Computed values

With DFT-HSE06, we obtain for Co1 Mo1 Ti1 V1(1 1 0) (space group F-43m) (t_film = 6.3 Å) a work function Φ of 4.61 eV.